RbAlI3 (P21/c, no. 14) by r2SCAN+rVV10 → cell volume per atom 42.8 A^3/atom
GdNi4B (P6/mmm, no. 191) by r2SCAN meta-GGA → cell volume per atom 12.3 A^3/atom
Ti7W8 (P42/mnm) by revTPSS → cell volume per atom 16.1 A^3/atom
kesterite Ag2CdSnSe4 by r2SCAN+rVV10 → cell volume per atom 27.6 A^3/atom